Calculated properties

| Crystal | Symmetry | Case | Method | Remark | Result |
|---|---|---|---|---|---|
| RbScZnBr$_{3}$Cl$_{3}$ | P1, #1 | - | DFT (r2SCAN) | doubtful | electron effective mass 1.79 m₀ |
| BaAu$_{2}$AgZn$_{2}$ | P$\bar{3}$m1, #164 | - | DFT (PBEsol) | - | lowest ω$_{opt}$(Γ) (< 0 if imaginary) 50.33 cm^-1; ρ$_{ab}$ (phonon-limited, 300 K) 10.63 μΩ cm; e-ph resistivity at room temperature (I ∥ c) 39.89 μΩ cm; total EPC strength λ 0.280; 300 K electron mean free path 13.23 nm |
| CdNiC$_{2}$O$_{6}$ | R$\bar{3}$, #148 | -2% biaxial strain in the (0001) plane | DFT (PBEsol) | - | volume per atom 9.9 Å^3/atom |
| CdGe$_{2}$I$_{6}$ | C2/m, #12 | - | vdW-DF-C09 | - | ΔH$_{f}$ -1.05 eV atom⁻¹ |
| TiRuIrPt | Pmmm, #47 | - | BEEF-vdW | - | ΔH$_{f}$ -0.61 eV atom⁻¹ |
| GaSbO$_{4}$ | F$\bar{4}$3m, #216 | - | r2SCAN+D3(BJ) | - | electron effective mass 0.33 m₀ |
| RbIrS2 | R-3m | - | PET-OMAD-S (machine-learned potential) | - | ΔH$_{f}$ -0.75 eV atom⁻¹ |
| InFeBr6 | P-1 | - | DFT (PBEsol) | - | polycrystalline shear wave velocity 1.861 km/s; Debye temperature from elastic constants 205.5 K |
| SrSnF$_{6}$ | P312, #149 | +1.8% shear strain between [11-20] and [1-100] | DFT (PBEsol) | - | lowest ω$_{opt}$(Γ) (< 0 if imaginary) 59.14 cm^-1; ⟨ε$_{∞}$⟩ 2.063; directionally averaged long-wavelength refractive index 1.436 |
| Ni$_{3}$Sn$_{4}$ | C2/m, #12 | at 5 GPa | DFT (PBEsol) | without LO-TO splitting | highest-frequency Γ mode without LO–TO splitting 266 cm^-1 |
| CuNiGe$_{3}$O$_{8}$ | Cm, #8 | - | PBEsol+U | doubtful | directional harmonic mean hole mass ⟨1/m$_{h}$*⟩⁻¹ 1.675 m₀ |
| α-SrSiO$_{3}$ | - | - | hybrid DFT (HSE06) | - | theoretical smallest direct gap 6.468 eV |